Task: estimate the r2SCAN result for the (011) surface of Ba5(BO3)3(CN) (C2221).
Answer: surface energy 0.72 J/m2